monoclinic ZrO2, Si-on-Zr substitution, charge +1, spin 1/2, about C1 symmetry, nucleus: Zr with 7 O at 2.03 to 2.29 Å, 2.12 Å from the atom with the most spin
functional: hybrid DFT (HSE06)
remark: the isotropic part lacks core polarization
⁹¹Zr anisotropic hyperfine coupling constant b (A∥ = a + 2b): 0.64 MHz